Computed values

When Ag3GeP7 in P21/m, No. 11 is calculated with r2SCAN shifted to the HSE06 gap, the refractive index n for 589 nm light polarised at 31° to the c axis is 4.27, the n(589 nm) at 14° from the a axis is 4.87 and the index of refraction for b-polarized light (589 nm) is 5.06. We ran r2SCAN+U+rVV10 on InCo2CsCl8 in R-3, No. 148 and found that its formation energy is -1.3 eV atom⁻¹. We ran r2SCAN on Sr5Mg18Si13 in P-62m and found that its shortest Si–Si distance is 2.39 angstrom, its distance between the nearest magnesium and silicon atoms is 2.67 angstrom and its distance between the nearest strontium and silicon atoms is 3.28 angstrom. When BaCmCl5 in C2/c, No. 15 is calculated with r2SCAN+rVV10, the cell volume per atom is 26 Å3/atom. We ran r2SCAN+U+rVV10 on ordered Hf0.5Ti0.5Cl3 in P-31c, No. 163 and found that its largest sphere-integrated spin magnetisation is 1.52 μ_B. We ran r2SCAN+U on PuLiCs2I5 in Cmc21, No. 36 and found that its magnitude of the spin contribution to the plutonium magnetic moment in the presence of SOC is 5.50 μ_B and its total spin magnetization with SOC is 5.86 μB per formula unit. We ran r2SCAN+rVV10 on BiBa4AsBr2 in P2/m, No. 10 and found that its mh* (∥ b) is 0.40 m_e and its effective mass of holes in the [101] direction is 2.4 m_e. When AgCrTi in P4/nmm, No. 129 is calculated with r2SCAN (remark: metallic, and in good metals electrons carry most of the heat), the Pugh ratio (K/G) is 1.81, the longitudinal elastic wave velocity (vl) is 5.10 km s⁻¹, the transverse elastic wave velocity vt is 2.87 km s⁻¹, the Debye sound velocity vD is 3.20 km s⁻¹, the Debye characteristic temperature is 380 K and the κ_min is 0.96 W m-1 K-1. When PaTh9O20 in P-1, No. 2 is calculated with r2SCAN, the density of states effective mass for electrons is 5.7 m_e, the effective density of states at the conduction band edge at 300 K is 3.4e+20 cm⁻³, the energy offset of the next same-spin conduction band is 0.11 eV, the opposite-spin CB edge relative to the overall CB minimum is 0.19 eV, the m*_DOS,h is 13 m_e and the VB effective density of states at 300 K is 1.2e+21 cm⁻³. When Pd4IrY5 in P4/mmm, No. 123 is calculated with r2SCAN, the cell volume per atom is 21 Å3/atom. We ran r2SCAN on Ir6Zr5Sc in C2/m, No. 12 and found that its plasma frequency ωp is 4.49 eV, its rms electron group velocity at EF is 4.68 ×10⁵ m/s, its λ × ρ0 is 12.5 ×10⁻¹⁶ Ω m², its smallest principal plasma frequency is 3.94 eV, its largest principal value of ωp is 5.23 eV and its ρλ product along the best axis is 9.26 ×10⁻¹⁶ Ω m². When PuTlRbF6 in P-31c, No. 163 is calculated with r2SCAN+U, the average Bader volume of Rb is 28.1 Å3, the average Bader volume of Tl is 33.5 Å3, the average Bader volume of Pu is 16.7 Å3 and the average Bader volume of F is 18.1 Å3.